Simulation summary

Within rev-vdW-DF2, tetragonal BaRhAl4Si2 in P4/mmm is found to have a volume per atom of 19 A^3/atom.

Within LDA, RhPdNi2Ge2 in P4mm is found to have a DOS near EF (about ±0.2 eV) of 0.378 states/eV per atom.

Within HSE, tetragonal Cs2MoOF5 in I4mm (-3.6% biaxial strain in the (001) plane) is found to have a theoretical band gap of 3.2 eV.

Within GAM, SrPb4Se2S3 in Immm is found to have a formation enthalpy of -0.7 eV/atom.

Within PET-MAD-S 1.6 (machine-learned potential), monoclinic BeZn2CdTe4 in Pm is found to have an arithmetic mean of the Voigt and Reuss shear moduli of 23.15 GPa, a Hill-averaged Young's modulus of 59.65 GPa, a Poisson's ratio (Hill) of 0.289, a longitudinal sound velocity vl (polycrystalline) of 3.740 km/s, a polycrystalline transverse sound velocity of 2.039 km/s and a Debye temperature from elastic constants of 221.8 K.

Within HSE, tetragonal Ir2NiGa in P4/mmm (remark: without LO-TO splitting) is found to have a maximum zone-center phonon frequency (no LO-TO splitting) of 262 1/cm.

Within r²SCAN, monoclinic In3Ga3SSe5 in Cm (remark: doubtful: it includes the strain energy of another functional's geometry) is found to have a formation enthalpy of -0.7 eV/atom.

Within HSE, trigonal InAl7N8 in P3m1 (on the lattice of GaAl7N8) is found to have a theoretical band gap of 2.7 eV.

orthorhombic LaY2In in Pmm2 was studied in GGA-PBEsol, where its volume per atom equals 29 A^3/atom.

monoclinic Sr2CrNbO6 in C2/m (at 4 GPa) was studied in r2SCAN+rVV10 (remark: not the ground state), where its total magnetic moment per atom equals 0.3 μB/atom.

trigonal Mg3Cd3Se5Te in P3m1 was studied in GGA-PBEsol, where its incompressibility equals 47 GPa.

Within PBEsol+D3, rhombohedral ZnInAsSe in R3m (+0.5% biaxial strain in the (0001) plane) is found to have a volume per atom of 25 A^3/atom.